{"formula": "IrNiSn4", "sg": "P4/mmm", "case": "on the lattice of CoNiSn4", "xc": "PBEsol", "resistivity from phonons at 300 K (in the basal plane) [μΩ cm]": 9.577, "resistivity from phonons at 300 K (along c) [μΩ cm]": 11.85, "electron-phonon coupling constant λ": 0.226, "electrons' mean free path at 300 K [nm]": 17.53}